When the etch step (*Ge)2SiCl2 + Cl(g) → (*Ge)SiCl3 + *Ge• (Cl• breaking the Si-Ge back bond, from the Si side; once the site has reacted with 1 Cl2; Ge in place of two of the site's Si neighbours) on Si(100)-(2×1) slab fully Cl-capped at the dimers, one Cl per dimer atom (1.18 nm² surface cell) is calculated with HSE06-D3(BJ)//r2SCAN+rVV10 (remark: not checked against measurements; includes the strain of a crowded layer; without the halogen atom's spin-orbit coupling), the adsorption energy before reaction (negative if bound) is -0.27 eV. We ran RPBE//r2SCAN+rVV10 on the reaction O-MoCl4* + MeOH → O-MoCl3(OMe)* + HCl (co-reactant's ligand exchange; following O-H* + MoCl5 → O-MoCl4* + HCl; the grafted Mo is bonded to one O of the surface) on SiO2(101) surface (α-cristobalite) bearing 4.9 OH/nm² as single silanols (1.63 nm² surface cell) (remark: not checked against measurements) and found that its adsorption energy before reaction (negative if bound) is -0.19 eV, its reaction energy (from the separated reactants to the separated products) is 0.28 eV, its reaction energy (from the separated reactants to the separated products, at the best site found) is 0.09 eV, its reaction energy (from the separated reactants to the adsorbed products, before desorption) is 0.31 eV and its desorption energy of the gaseous product is -0.03 eV.